First-principles data

Task: estimate the PBEsol result for RhPdZnAl intermetallic (space group P4mm) (at 12 GPa).
Answer: volume 12.7 Å³ per atom